Crystal; Space group; System; Theory; Remark; Electron affinity (EA) [eV]
mercury zinc selenide HgZn₂Se₃; Cc; (010) surface plane, 18.5 Å slab; r²SCAN; -; 4.54
potassium sodium phosphide KNa₂P; Fm-3m; (110) surface plane, 10.1 Å slab; HSE12s; -; 2.11
silver indium sulfide AgInS₂; Pmn2₁; (100) surface plane, 8.2 Å slab; BEEF-vdW; -; 4.82
InGaNAs (11-20) surface; P3m1; 7.5 Å slab; r²SCAN; -; 4.46
Pb₄SnS₄Se (010) surface; Cm; 4.2 Å slab; r²SCAN; -; 3.05
copper mercury indium selenide CuHg₂InSe₄; Cm; (010) surface plane, 6.3 Å slab; GGA-PBEsol; -; 4.38
W₂SnS₄Se₂; -; 2D sheet; GGA-PBEsol; doubtful; 5.11
LiZnPO₄ (100) surface; I-4; 7.1 Å slab; r²SCAN; doubtful: the cell isn't fully relaxed; 3.42
In2S3; Pbam; sheet, 2 layers; r2SCAN+D3(BJ)-ATM; -; 4.53
rubidium silver rhodium chloride Rb₂AgRhCl₆; Fm-3m; (110) surface plane, 7.0 Å slab; HSE; -; 4.87
Ga3AlAs3Sb; R3m; (11-20) surface, 4.1 Å film; GGA-PBEsol; -; 3.75
lithium vanadium selenide LiVSe₂; R3m; (11-20) surface plane, 16.8 Å slab; GGA-PBEsol; -; 4.26